DFT results

| formula | symmetry | system | functional | average volume per atom [Å³/atom] |
|---|---|---|---|---|
| ZnCa3N2O | P4/mmm | - | MACE-MPA-0+D3(BJ) (machine-learned potential) | 15 |
| Ga4Al2N4SbP | Cm | +3% biaxial strain in the (100) plane | r2SCAN meta-GGA | 15 |
| Al4PAsSb2 | P-4m2 | - | HSE06 hybrid DFT | 25 |
| Ti3RhMnCo | I4/mmm | - | r2SCAN meta-GGA | 14 |
| YKFr2I6 | Fm-3m | - | r²SCAN+SOC | 51 |
| TiSTe | P-6m2 | - | r²SCAN+rVV10 | 23 |
| Ta2AlScO8 | Imm2 | - | PET-OMat-S (machine-learned potential) | 11 |
| Ni8CrV | P4/m | - | optB88-vdW | 11 |
| NaBVO4 | I-4 | - | r2SCAN meta-GGA | 12 |
| In5N2P3 | R3m | - | r2SCAN meta-GGA | 21 |
| Zr2S | P63/mmc | [0001] axis strained uniaxially by -0.75% | r2SCAN meta-GGA | 20 |
| AlFeCo2 | Fm-3m | (001)-plane biaxial strain: -3% | r²SCAN+rVV10 | 11 |